First-principles data

1. Pt3Al [I4/mcm], r2SCAN structure: LAK (remark: the lattice has imaginary phonons at 295 K in one or more functionals) specific Sharvin conductance, (001) plane 0.509 ×10¹⁵ S/m², specific Sharvin conductance, (100) plane 0.594 ×10¹⁵ S/m², specific Sharvin conductance, (110) plane 0.618 ×10¹⁵ S/m², specific Sharvin conductance, (101) plane 0.589 ×10¹⁵ S/m², specific Sharvin conductance, (111) plane 0.603 ×10¹⁵ S/m²
2. Cu2GeS3 [Imm2], r2SCAN structure, axes a < c < b: r2SCAN + spin-orbit coupling (remark: its Fermi surface is small, so slight doping could change this greatly; it has a gap, or nearly one, in some functional, so may be no metal) specific Sharvin conductance, (111) plane 0.0144 ×10¹⁵ S/m²
3. LuNiC2 [Amm2]: RPBE (remark: not checked against measurements; the lattice has imaginary phonons at 295 K in one or more functionals) specific Sharvin conductance, (111) plane 0.426 ×10¹⁵ S/m², ballistic conductance per area, mean over all planes 0.356 ×10¹⁵ S/m²
4. LaGeI [P-3m1], r2SCAN structure: HSE06 (remark: without dispersion, so weakly bound layers or chains may lie too far apart) specific Sharvin conductance, (0001) plane 0.0244 ×10¹⁵ S/m², specific Sharvin conductance, (10-10) plane 0.261 ×10¹⁵ S/m², specific Sharvin conductance, (11-20) plane 0.271 ×10¹⁵ S/m², specific Sharvin conductance, (10-11) plane 0.249 ×10¹⁵ S/m²
5. W3Ni2N (tungsten nickel nitride) [P4_132], crystal structure from r2SCAN: HSE06 specific Sharvin conductance, (001) plane 0.193 ×10¹⁵ S/m², specific Sharvin conductance, (110) plane 0.181 ×10¹⁵ S/m², specific Sharvin conductance, (111) plane 0.183 ×10¹⁵ S/m²
6. Lu2Ni3Si5 (lutetium nickel silicide) [Ibam], r2SCAN-optimized geometry with lattice parameters c < a < b: r2SCAN + spin-orbit coupling specific Sharvin conductance, (001) plane 0.361 ×10¹⁵ S/m², specific Sharvin conductance, (100) plane 0.259 ×10¹⁵ S/m², specific Sharvin conductance, (010) plane 0.329 ×10¹⁵ S/m², specific Sharvin conductance, (110) plane 0.294 ×10¹⁵ S/m², specific Sharvin conductance, (101) plane 0.335 ×10¹⁵ S/m², specific Sharvin conductance, (011) plane 0.359 ×10¹⁵ S/m²
7. LaRh2Ge2 [I4/mmm], r2SCAN structure: LAK specific Sharvin conductance, (001) plane 0.565 ×10¹⁵ S/m², specific Sharvin conductance, (100) plane 0.355 ×10¹⁵ S/m², specific Sharvin conductance, (110) plane 0.349 ×10¹⁵ S/m², specific Sharvin conductance, (101) plane 0.407 ×10¹⁵ S/m², specific Sharvin conductance, (111) plane 0.382 ×10¹⁵ S/m²
8. Au-Ga compound AuGa2 [Fm-3m]: r2SCAN + spin-orbit coupling (remark: not checked against measurements) specific Sharvin conductance, (001) plane 0.649 ×10¹⁵ S/m², specific Sharvin conductance, (110) plane 0.661 ×10¹⁵ S/m², specific Sharvin conductance, (111) plane 0.688 ×10¹⁵ S/m², ballistic conductance per area, mean over all planes 0.666 ×10¹⁵ S/m²